Cs$_{2}$SeBr$_{6}$ (cesium hexabromoselenate) (Fm$\bar{3}$m), (111) face, 18.5 Å thick layer / HSE06@PBE / calculated VBM–CBM gap 2.78 eV
Cd1 O4 Zn3 (P$\bar{4}$3m) / PBE / heat of formation -1.30 eV per atom
Se1 Te1 Zn2 (R3m) / PW91 / calculated VBM–CBM gap 0.46 eV; vs measured: ZnSe0.5Te0.5 (alloy, F-43m): band gap = 2.3 eV
RuCoNiAl (F-43m) / PBEsol / magnetization M 0.49 μB/atom